Simulation summary

| Crystal | Case | Functional | Remark | Calculated N p in-gap level position (majority spin, mean) relative to the valence band maximum [eV] | Calculated lower band edge of the majority-spin N p defect band within the gap, above EV [eV] | Calculated majority-spin N p gap-level top, E − E_VBM [eV] | Filling fraction of the majority-spin N p impurity level within the gap [%] | Share on N of the majority-spin N p level in the gap [%] |
|---|---|---|---|---|---|---|---|---|
| 4H-SiC (P63mc) with N on 0.781% of the Si sites (3.8×10²⁰ cm⁻³) | periodic array of neutral dopants, site beside 4 C (quasi-cubic), at the undoped r2SCAN lattice, site symmetry m, no spin-orbit coupling | LAK on r²SCAN geometries | not checked against measurements; another form is close in energy, and other methods may prefer it | 1.06 | 0.94 | 1.12 | 100 | 35 |